Computed values

According to PBEsol + SOC, Hf2PdSb3 (P-4m2, #115) has a relative increase in electrical resistivity with temperature at 300 K of 0.35 % per K, a resistivity ρ at T = 77 K of 8.6 μΩ·cm, a lowest 8 nm nanowire resistivity among the three axes at 300 K of 54 μΩ·cm, a current-weighted electron mean free path at 300 K of 5.4 nm, a transport relaxation time τ_tr (Drude model, 300 K) of 8.3 fs and an electron thermal conductivity k_e at 300 K (WF law) of 17 W/(m·K).
According to r²SCAN, CGa2Mo2 (P63/mmc, #194) has a relative increase in electrical resistivity with temperature at 300 K of 0.41 % per K, a resistivity ρ at T = 77 K of 3.4 μΩ·cm, a lowest 8 nm nanowire resistivity among the three axes at 300 K of 29 μΩ·cm, a current-weighted electron mean free path at 300 K of 6.5 nm, a transport relaxation time τ_tr (Drude model, 300 K) of 14 fs and an electron thermal conductivity k_e at 300 K (WF law) of 27 W/(m·K).
At the r²SCAN level, half-Heusler CuMgSn shows a relative increase in electrical resistivity with temperature at 300 K of 0.36 % per K, a resistivity ρ at T = 77 K of 0.92 μΩ·cm, a lowest 8 nm nanowire resistivity among the three axes at 300 K of 18 μΩ·cm, a current-weighted electron mean free path at 300 K of 19 nm, a transport relaxation time τ_tr (Drude model, 300 K) of 17 fs and an electron thermal conductivity k_e at 300 K (WF law) of 130 W/(m·K).
At the r²SCAN level, NZr2 (P42/mnm, #136) shows a relative increase in electrical resistivity with temperature at 300 K of 0.42 % per K, a resistivity ρ at T = 77 K of 2.7 μΩ·cm, a lowest 8 nm nanowire resistivity among the three axes at 300 K of 22 μΩ·cm, a current-weighted electron mean free path at 300 K of 5.8 nm, a transport relaxation time τ_tr (Drude model, 300 K) of 11 fs and an electron thermal conductivity k_e at 300 K (WF law) of 27 W/(m·K).
According to r²SCAN, Ga7Pd3 (Im-3m, #229) has a relative increase in electrical resistivity with temperature at 300 K of 0.35 % per K, a resistivity ρ at T = 77 K of 3.5 μΩ·cm, a lowest 8 nm nanowire resistivity among the three axes at 300 K of 42 μΩ·cm, a current-weighted electron mean free path at 300 K of 11 nm, a transport relaxation time τ_tr (Drude model, 300 K) of 10 fs and an electron thermal conductivity k_e at 300 K (WF law) of 42 W/(m·K).
At the r²SCAN level, β-NV2 (P-31m, #162) shows a relative increase in electrical resistivity with temperature at 300 K of 0.41 % per K, a resistivity ρ at T = 77 K of 3.3 μΩ·cm, a lowest 8 nm nanowire resistivity among the three axes at 300 K of 40 μΩ·cm, a current-weighted electron mean free path at 300 K of 3.7 nm, a transport relaxation time τ_tr (Drude model, 300 K) of 11 fs and an electron thermal conductivity k_e at 300 K (WF law) of 20 W/(m·K).
At the r²SCAN level, Nb10Si6C (P-31m) shows a relative increase in electrical resistivity with temperature at 300 K of 0.39 % per K, a resistivity ρ at T = 77 K of 5.4 μΩ·cm, a lowest 8 nm nanowire resistivity among the three axes at 300 K of 66 μΩ·cm, a current-weighted electron mean free path at 300 K of 3.9 nm, a transport relaxation time τ_tr (Drude model, 300 K) of 9.1 fs and an electron thermal conductivity k_e at 300 K (WF law) of 16 W/(m·K).
At the r²SCAN level, CuPt7 (Fm-3m, #225) shows a relative increase in electrical resistivity with temperature at 300 K of 0.35 % per K, a resistivity ρ at T = 77 K of 1.9 μΩ·cm, a lowest 8 nm nanowire resistivity among the three axes at 300 K of 17 μΩ·cm, a current-weighted electron mean free path at 300 K of 6.8 nm, a transport relaxation time τ_tr (Drude model, 300 K) of 9.4 fs and an electron thermal conductivity k_e at 300 K (WF law) of 76 W/(m·K).
At the r²SCAN level, CsCl-type GaNi shows a relative increase in electrical resistivity with temperature at 300 K of 0.35 % per K, a resistivity ρ at T = 77 K of 1.9 μΩ·cm, a lowest 8 nm nanowire resistivity among the three axes at 300 K of 22 μΩ·cm, a current-weighted electron mean free path at 300 K of 9.5 nm, a transport relaxation time τ_tr (Drude model, 300 K) of 8.8 fs and an electron thermal conductivity k_e at 300 K (WF law) of 72 W/(m·K).
At the r²SCAN level, Se3SrY2 (P-3m1, #164) shows a relative increase in electrical resistivity with temperature at 300 K of 0.35 % per K, a resistivity ρ at T = 77 K of 14 μΩ·cm, a lowest 8 nm nanowire resistivity among the three axes at 300 K of 78 μΩ·cm, a current-weighted electron mean free path at 300 K of 4.4 nm, a transport relaxation time τ_tr (Drude model, 300 K) of 7.1 fs and an electron thermal conductivity k_e at 300 K (WF law) of 9.9 W/(m·K).
At the r²SCAN level, Pt5SbY (P4/mmm, #123) shows a relative increase in electrical resistivity with temperature at 300 K of 0.35 % per K, a resistivity ρ at T = 77 K of 3.5 μΩ·cm, a lowest 8 nm nanowire resistivity among the three axes at 300 K of 49 μΩ·cm, a current-weighted electron mean free path at 300 K of 33 nm, a transport relaxation time τ_tr (Drude model, 300 K) of 36 fs and an electron thermal conductivity k_e at 300 K (WF law) of 43 W/(m·K).
According to PBEsol + SOC, MoIr3 (P63/mmc) has a relative increase in electrical resistivity with temperature at 300 K of 0.37 % per K, a resistivity ρ at T = 77 K of 2.2 μΩ·cm, a lowest 8 nm nanowire resistivity among the three axes at 300 K of 23 μΩ·cm, a current-weighted electron mean free path at 300 K of 6.7 nm, a transport relaxation time τ_tr (Drude model, 300 K) of 12 fs and an electron thermal conductivity k_e at 300 K (WF law) of 45 W/(m·K).